Calculated properties

With PET-OMat-S (machine-learned potential), we obtain for tetragonal intermetallic Li2CuSn2 [I41/amd, No. 141] a formation energy of -0.3 eV per atom. Calculations on monoclinic Ti3MoCo2Si2Ge [Pm, No. 6] with r2SCAN yield a formation energy of -0.7 eV per atom. With r2SCAN, we obtain for MnRh5In4 [P4/mmm] a formation energy of -0.5 eV per atom. Measurements on ZnP2 (phase not stated) find a formation enthalpy of -24.3 kcal/mol (298 K). Calculations on orthorhombic ZnP2 (zinc phosphide) [Pna21, No. 33] with PBEsol+D3(BJ) yield a formation energy of -0.2 eV per atom. Calculations on monoclinic LaLu3O6 (lanthanum lutetium oxide) [Cm, No. 8] with PBEsol yield a formation energy of -3.5 eV per atom. Calculations on hexagonal intermetallic MnNi6Ga [P-6m2, No. 187] with PET-OMat-S (machine-learned potential) yield a formation energy of -0.2 eV per atom. With PBEsol, we obtain for monoclinic intermetallic FePt2Pd2Ni3 [P2/m, No. 10] a formation energy of 0.0 eV per atom. Calculations on tetragonal Yb4H4BrCl3 [I4mm, No. 107] with PBEsol (remark: doubtful: it relaxed to a cell whose proportions differ from the given one's by over 8%) yield a formation energy of -1.5 eV per atom. With PET-OMat-S (machine-learned potential), we obtain for tetragonal SrIr2As2 (strontium iridium arsenide) [I4/mmm, No. 139] a formation energy of -0.6 eV per atom. Calculations on monoclinic Pb4Cd3S3Se4 [Cm, No. 8] with LDA (remark: doubtful: it includes the strain energy of another functional's geometry) yield a formation energy of -0.5 eV per atom. With LDA, we obtain for orthorhombic TaNb2Ge6 (tantalum niobium germanide) [C222, No. 21] (remark: doubtful: it includes the strain energy of another functional's geometry) a formation energy of -0.4 eV per atom. Calculations on tetragonal intermetallic YHf2Rh3 [P4/mmm, No. 123] with vdW-DF3-opt1 (remark: doubtful: it includes the strain energy of another functional's geometry) yield a formation energy of -0.9 eV per atom.